DFT results

We ran r2SCAN on MgCuZn4 (space group Pmma) and found that its volume is 14.6 Å³ per atom.